{"compound": "TaRu3", "space_group": "P63/mmc", "method": "r²SCAN", "formation energy [eV/atom]": -0.19}